First-principles data

Within r2SCAN, N-terminated rock-salt TaN(111), 7 atomic planes thick, sandwiched between CsCl-type IrAl(110) (stacking sequence from the bottom, 8:12:8 surface-cell match, coherency strain at most 3.2%, relative azimuthal rotation of close-packed rows between neighbours 7° then 7°) (remark: an idealized interface; a layer is distorted or partly rebuilt; a lower structure may exist) is found to have a net Bader charge per area of the lower IrAl of 4.3 e/nm², a net Bader charge per area of the TaN of -8.7 e/nm² and a net Bader charge per area of the upper IrAl of 4.3 e/nm².